Ra2WMoO6 (R-3m) by r²SCAN+U => ρ_calc 9.64 g/cc, energy above the lowest-energy combination of other phases 19 meV/atom
BiTiSbO6 (P312, trigonal) by r²SCAN+rVV10 => ρ_calc 6.77 g/cc, energy above the lowest-energy combination of other phases 36 meV/atom, E_coh per atom 5.19 eV/atom
fergusonite-type neodymium tantalate by DFT (PBE) => ρ_calc 7.92 g/cc, energy above the lowest-energy combination of other phases -56 meV/atom
Lu2Ni9AlH (Amm2, orthorhombic) by DFT (r2SCAN) => ρ_calc 9.43 g/cc, energy above the lowest-energy combination of other phases 34 meV/atom, E_coh per atom 4.73 eV/atom, electronic DOS g(E_F) 0.61 per eV per atom